First-principles data

| Crystal | Symmetry | Theory | Energy offset ΔE to the next same-spin valence band [eV] |
|---|---|---|---|
| Rb2WI2Cl4 | I4/mmm | r²SCAN+U+rVV10 | 0.00 |
| SrCuF5 | C2/c | DFT-r2SCAN | 0.00 |
| Pb(VO)2(PO4)2 | P21/c | r²SCAN+U | 0.00 |
| ScRuSbO6 | P42nm | DFT-r2SCAN | 0.00 |
| Tl2PbNiF6 | Pmmn | r²SCAN+U | 0.00 |
| MgMnGeO4 | Pnma | r²SCAN+U | 0.00 |
| In6ReO12 | R-3 | DFT-r2SCAN | 2.15 |
| Li2PbOsCl8 | P-1 | r²SCAN+rVV10 | 0.32 |